Simulation summary

r2SCAN gives Ta4Al (I4/m) a resistivity times mean free path, ρλ (along c) of 12.88 10⁻¹⁶ Ω m².

r2SCAN predicts that Hf2VAu (P4/mmm) has a resistivity times mean free path, ρλ (along c) of 13.19 10⁻¹⁶ Ω m².